Simulation summary

reaction AlH3(N(CH3)3)* → AlH3* + N(CH3)3* on Al/Rh-terminated RhAl(110) precovered with 3.0 CH2CHCH2 per nm², 1.01 nm² cell | harmonic transition-state theory on rev-vdW-DF2 (remark: this method missed its lab check on clean surfaces' barriers; only an estimate, as no saddle converged; may be too fast, as any rise to the separated fragments isn't counted) | decadic logarithm of the forward rate coefficient in s⁻¹ at 200 °C: 6.8 | decadic logarithm of the forward rate coefficient in s⁻¹ at 300 °C: 8.0 | decadic logarithm of the forward rate coefficient in s⁻¹ at 400 °C: 8.9 | log10 of the reactive uptake coefficient at 300 °C, excluding site blocking by the layer: 0.0
dissociation of adsorbed CH3CH2I into CH3CHI* and H* on Ru(0001) bearing 1.3 hexafluoroacetylacetonate per nm², 1.59 nm² cell, hfac: hexafluoroacetylacetonate | harmonic transition-state theory on RPBE//rev-vdW-DF2 (remark: only an estimate, as no saddle converged; further bonds break past the saddle) | decadic logarithm of the forward rate coefficient in s⁻¹ at 200 °C: 3.2 | decadic logarithm of the forward rate coefficient in s⁻¹ at 300 °C: 4.8 | decadic logarithm of the forward rate coefficient in s⁻¹ at 400 °C: 6.0 | log10 of the reverse rate coefficient in s⁻¹ per surface site at 300 °C, for unit coverages of the reacting species: 6.8
surface reaction H2* + Cl* → HCl* + H* on the Al-terminated Ni2Al3(10-11) surface | harmonic transition-state theory on RPBE//rev-vdW-DF2 | log₁₀(k_1/s⁻¹), forward step, per site with θ = 1 for each adsorbed reactant, T = 200 °C: -5.1 | log₁₀(k_1/s⁻¹), forward step, per site with θ = 1 for each adsorbed reactant, T = 300 °C: -2.6 | log₁₀(k_1/s⁻¹), forward step, per site with θ = 1 for each adsorbed reactant, T = 400 °C: -0.9 | log10 of the reverse rate coefficient in s⁻¹ per surface site at 300 °C, for unit coverages of the reacting species: 11.4
H2_ads → 2 H_ads on WSi2(112) (tetragonal, Si-terminated, H precoverage 9.6 nm⁻²), 1.24 nm² cell | harmonic transition-state theory on rev-vdW-DF2 (remark: this method missed its lab check on clean surfaces' barriers) | decadic logarithm of the forward rate coefficient in s⁻¹ at 200 °C: -4.7 | decadic logarithm of the forward rate coefficient in s⁻¹ at 300 °C: -2.3 | decadic logarithm of the forward rate coefficient in s⁻¹ at 400 °C: -0.6 | log10 of the reactive uptake coefficient at 300 °C, excluding site blocking by the layer: -13.3
the reaction CH3CC* → CH2CC* + H* on Al-terminated D023-ZrAl3(110) | harmonic transition-state theory on RPBE//rev-vdW-DF2 | decadic logarithm of the forward rate coefficient in s⁻¹ at 200 °C: 2.1 | decadic logarithm of the forward rate coefficient in s⁻¹ at 300 °C: 4.0 | decadic logarithm of the forward rate coefficient in s⁻¹ at 400 °C: 5.2 | log10 of the reverse rate coefficient in s⁻¹ per surface site at 300 °C, for unit coverages of the reacting species: 4.0
the reaction Ir(CH2CHCH2)3* → Ir(CH2CHCH2)2* + CH2CHCH2* on Ir(211) precovered with 5.5 H per nm², 1.82 nm² cell | harmonic transition-state theory on r²SCAN+rVV10//rev-vdW-DF2 (remark: the same calculation in rev-vdW-DF2 missed its lab check on clean surfaces' barriers; may be too fast, as any rise to the separated fragments isn't counted) | decadic logarithm of the forward rate coefficient in s⁻¹ at 200 °C: 9.2 | decadic logarithm of the forward rate coefficient in s⁻¹ at 300 °C: 9.9 | decadic logarithm of the forward rate coefficient in s⁻¹ at 400 °C: 10.4
reaction Co(iPr-amd)2* → Co(iPr-amd)* + iPr-amd* on Si-terminated CoSi2(111) precovered with 6.1 H per nm², 1.49 nm² cell, iPr-amd: N,N'-diisopropylacetamidinate | harmonic transition-state theory on r²SCAN+rVV10//rev-vdW-DF2 (remark: the same calculation in rev-vdW-DF2 missed its lab check on clean surfaces' barriers; the barrier may be far too high, as the path may not begin at the reactant's lowest pose; a lower path may have been missed; may be too fast, as any rise to the separated fragments isn't counted; may be bound too weakly, as this method favours another spin) | decadic logarithm of the forward rate coefficient in s⁻¹ at 200 °C: 2.1 | decadic logarithm of the forward rate coefficient in s⁻¹ at 300 °C: 3.8 | decadic logarithm of the forward rate coefficient in s⁻¹ at 400 °C: 4.9
SiN(CH3)2(ads) + H(ads) → HN(CH3)2(ads) + Si(ads) on Si-terminated HfSi(210) (axes b < c < a) | harmonic transition-state theory on optB88-vdW//rev-vdW-DF2 (remark: the same calculation in rev-vdW-DF2 missed its lab check on barriers) | log₁₀(k_1/s⁻¹), forward step, per site with θ = 1 for each adsorbed reactant, T = 200 °C: -3.8 | log₁₀(k_1/s⁻¹), forward step, per site with θ = 1 for each adsorbed reactant, T = 300 °C: -0.8 | log₁₀(k_1/s⁻¹), forward step, per site with θ = 1 for each adsorbed reactant, T = 400 °C: 1.4 | log10 of the reverse rate coefficient in s⁻¹ per surface site at 300 °C, for unit coverages of the reacting species: -0.7
decomposition of SiH2I2* to SiHI2* + H* on Ru/Si-terminated RuSi(110) in the CsCl structure type, preloaded with 5.1 I/nm², 0.97 nm² cell | harmonic transition-state theory on optB88-vdW//rev-vdW-DF2 (remark: the same calculation in rev-vdW-DF2 missed its lab check on clean surfaces' barriers) | decadic logarithm of the forward rate coefficient in s⁻¹ at 200 °C: 5.5 | decadic logarithm of the forward rate coefficient in s⁻¹ at 300 °C: 6.8 | decadic logarithm of the forward rate coefficient in s⁻¹ at 400 °C: 7.7 | log10 of the reactive uptake coefficient at 300 °C, excluding site blocking by the layer: -5.7
the reaction Ta(CH3)3Cl2* → Ta(CH3)2Cl2* + CH3* on Si-terminated TaSi2(10-12) precovered with 6.5 CH3 per nm², 1.53 nm² cell | harmonic transition-state theory on RPBE//rev-vdW-DF2 (remark: the surface itself rearranges; the layer rearranges into a higher form than its reference, and a lower one may exist; may be too fast, as any rise to the separated fragments isn't counted; the reactant is unbound in this method, so this means little) | decadic logarithm of the forward rate coefficient in s⁻¹ at 200 °C: -31.0 | decadic logarithm of the forward rate coefficient in s⁻¹ at 300 °C: -24.2 | decadic logarithm of the forward rate coefficient in s⁻¹ at 400 °C: -19.4
reaction AlH(CH3)2* → AlH(CH3)* + CH3* on the Al/Ni termination of NiAl(110) precovered by iPr-amd at 1.2 per nm², 1.64 nm² cell, iPr-amd: N,N'-diisopropylacetamidinate | harmonic transition-state theory on RPBE//rev-vdW-DF2 | decadic logarithm of the forward rate coefficient in s⁻¹ at 200 °C: 5.7 | decadic logarithm of the forward rate coefficient in s⁻¹ at 300 °C: 6.8 | decadic logarithm of the forward rate coefficient in s⁻¹ at 400 °C: 7.6 | log10 of the reverse rate coefficient in s⁻¹ per surface site at 300 °C, for unit coverages of the reacting species: 9.5 | log10 of the reactive uptake coefficient at 300 °C, excluding site blocking by the layer: -5.9
the reaction Mo(cyclo[CCHCHCHCH])* → Mo* + cyclo[CCHCHCHCH]* on Mo/N-terminated β-Mo2N(001) | harmonic transition-state theory on optB88-vdW//rev-vdW-DF2 (remark: the same calculation in rev-vdW-DF2 missed its lab check on barriers; DFT didn't follow the whole path) | decadic logarithm of the forward rate coefficient in s⁻¹ at 200 °C: -1.3 | decadic logarithm of the forward rate coefficient in s⁻¹ at 300 °C: 1.3 | decadic logarithm of the forward rate coefficient in s⁻¹ at 400 °C: 3.2 | log10 of the reverse rate coefficient in s⁻¹ per surface site at 300 °C, for unit coverages of the reacting species: 5.5